r²SCAN predicts that CuMgZn2S4 (copper magnesium zinc sulfide) (space group #121) has a reflectivity (450 nm) of 14 %, a reflectivity (550 nm) of 11 %, a reflectivity (633 nm) of 9 % and a reflectivity (650 nm) of 8 %.

r²SCAN predicts that the Rh-Pd-Pt compound RhPd2Pt6 (space group #12) has a single-crystal elastic constant C46 of 23.3 GPa.

r²SCAN gives the Zr-Mn-Au compound Zr6MnAu2 (space group #189) a plasma frequency ω_p of 2.98 eV, a √⟨v_F²⟩ of 2.75 ×10⁵ m/s, a ρλ of 16.3 ×10⁻¹⁶ Ω m², a ħω_p,min of 2.21 eV, a maximum plasma frequency of 4.12 eV and a product of resistivity and electron mean free path along the most favourable axis of 8.83 ×10⁻¹⁶ Ω m².

r²SCAN predicts that ordered BaIn0.5Al0.5 (space group #44) has a bulk modulus of 28 GPa.

r²SCAN predicts that D03-ordered Fe3Al has a density of 6.67 g cm⁻³. In the lab, it shows a density of 6.72 g/cm³.

r²SCAN predicts that the Sr-Au-Al compound SrAu2Al3 (space group #12) has an occupation n_5d per Au atom of 9.6, an occupied Au 5d band center relative to the Fermi level of -5.69 eV, an occupation n_3p per Al atom of 2.4 and an occupied Al 3p band center relative to the Fermi level of -3.46 eV.

HSE06 gives CsZnScS3 (space group Cmcm) a computed minimum direct band gap of 3.24 eV and a computed band gap including spin-orbit coupling of 3.16 eV.

r²SCAN predicts that Zr5In2Si2 (zirconium indium silicide) (space group #64) has a g(E_F) of 0.54 per eV per atom.